crystal; symmetry; theory; optical dielectric constant; refr. index; linear birefringence; normal-incidence reflectance below the band gap; electronic polarizability volume [Å³ per formula unit]
LaBiCu2O2S2; P4mm; HSE; 7.53; 2.74; 0.166; 0.217; 21.6
BiGa2BO6; C2/c; HSE; 3.89; 1.97; 0.089; 0.107; 14.1